{"compound": "Ti9B2N8", "space_group": "R-3m, no. 166", "method": "r2SCAN", "shear elastic modulus [GPa]": 206, "modulus of elasticity in tension [GPa]": 499}
{"compound": "Hf4TiSnC4", "space_group": "P63mc", "system": "gap: HSE06, wavelength: 248, period: 100, width: 30, height: 150", "method": "an index that was given by hand", "remark": "with an index that was given by hand", "wire-grid PER at 248 nm [dB]": 35.2, "transmittance of the wire-grid polariser at a wavelength of 248 nm [%]": 44, "index of refraction of the film at 248 nm": 2.47, "imaginary part of the film's refractive index at 248 nm": 2.30}
{"compound": "ZnIn2SnN4", "space_group": "Cmc21, no. 36", "method": "r2SCAN", "ρ [g/cm3]": 6.72, "cohesive energy [eV/atom]": 3.67}
{"compound": "In3SnO6", "space_group": "R3", "method": "r2SCAN", "E_form [eV/atom]": -1.70}
{"compound": "Sr3Nb4O8Te", "space_group": "P21/m", "method": "PBEsol", "net spin moment [μ_B/atom]": 0.00}
{"compound": "MgZn4InAlO8", "space_group": "P21/c", "method": "HSE06", "calculated minimum direct energy gap [eV]": 3.05}
{"compound": "LiNiGa2", "space_group": "Fm-3m, no. 225", "method": "r2SCAN", "r2SCAN resistivity of a square wire of width 8 nm at 300 K [micro-ohm cm]": 17.1}
{"compound": "ReTcAlB2", "space_group": "Cmcm", "method": "r2SCAN", "atomic volume [A^3/atom]": 10.5}